Calculated properties

Crystal; Case; Functional; Shortest adsorbate-to-substrate N–Co bond distance [Å]
Co(iPr-dad) adsorbed on Co/Si-terminated CoSi2(110); iPr-dad: 1,4-diisopropyl-1,4-diazabutadiene; rev-vdW-DF2; 1.98